| crystal | symmetry | case | theory | remark | result |
|---|---|---|---|---|---|
| nickel chromium fluoride NiCrF6 | R-3 | - | MS-B86bl | not the ground state | electronic density of states near the Fermi level (within about 0.2 eV) 0.575 states/eV per atom; spin polarization ratio near the Fermi energy 99.98 %; maximum site-projected spin moment 2.212 Bohr magnetons |
| intermetallic TiIr | Cmmm | under biaxial strain of +1.5% in the (001) plane, other dimensions fixed | DFT (LDA) | - | electronic density of states near the Fermi level (within about 0.2 eV) 0.821 states/eV per atom; average Fermi velocity 3.468 10⁵ m/s |
| intermetallic SrLaAg2Ga2 | P-3m1 | +2.4% [11-20] uniaxial strain, lateral dimensions fixed | r2SCAN+D3(BJ)-ATM | - | electronic density of states near the Fermi level (within about 0.2 eV) 0.834 states/eV per atom; E_strain 3.527 meV atom⁻¹; σ_uniaxial (tensile > 0) 1.982 GPa |
| strontium copper gallium nitride SrCuGaN | P4/nmm | - | v2-sregTM | doubtful | electronic density of states near the Fermi level (within about 0.2 eV) 0.292 states/eV per atom |
| molybdenum tin germanide Mo2Sn3Ge | Fmm2 | same cell size and shape as Mo2Sn3Pb | BEEF-vdW | - | electronic density of states near the Fermi level (within about 0.2 eV) 0.509 states/eV per atom |
| YCuRh2C | P4/mmm | - | DFT (LDA) | - | electronic density of states near the Fermi level (within about 0.2 eV) 0.707 states/eV per atom |
| AuCu7 | Fm-3m | - | r2SCAN+rVV10 | - | electronic density of states near the Fermi level (within about 0.2 eV) 0.293 states/eV per atom |
| intermetallic BaCd4La | F-43m | - | DFT-PBEsol | - | electronic density of states near the Fermi level (within about 0.2 eV) 0.721 states/eV per atom; direction-averaged Drude plasma frequency 3.849 eV; ρ_0λ averaged over transport directions 16.86 10⁻¹⁶ Ω m² |
| intermetallic SrCaAuCu | Amm2 | - | DFT-PBEsol | - | electronic density of states near the Fermi level (within about 0.2 eV) 0.549 states/eV per atom; average Fermi velocity 4.880 10⁵ m/s; VRH shear modulus G 19.34 GPa; aggregate Young's modulus Y (VRH) 50.23 GPa; direction-averaged Drude plasma frequency 4.242 eV; ρ_0λ averaged over transport directions 15.85 10⁻¹⁶ Ω m² |
| In2Ga2NSb3 | P3m1 | - | r2SCAN+SOC | - | electronic density of states near the Fermi level (within about 0.2 eV) 0.129 states/eV per atom |
| yttrium gallium selenide Y3GaSe2 | Immm | (001) biaxial strain, ε = +2% | DFT (LDA) | - | electronic density of states near the Fermi level (within about 0.2 eV) 0.272 states/eV per atom |
| Ti2VGeSi5 | C2 | - | DFT-r2SCAN | - | electronic density of states near the Fermi level (within about 0.2 eV) 0.325 states/eV per atom |